PET-MAD-S 1.6+D3(BJ) (machine-learned potential) gives V4GaIn3O16 (C2, no. 5) a highest Gamma-point phonon wavenumber of the calculated cell of 831.0 cm^-1 and an excess enthalpy over a mechanical mixture of P2/c InVO4 and P2/c GaVO4 of 11.16 meV/atom.
LDA predicts that Cd3MgTe2Se2 (Cmm2, no. 35) has a hole conductivity effective mass (directional harmonic mean) of 0.204 m0 and an excess enthalpy over a mechanical mixture of P-43m MgCd3Te4 and P-43m MgCd3Se4 of 13.89 meV/atom.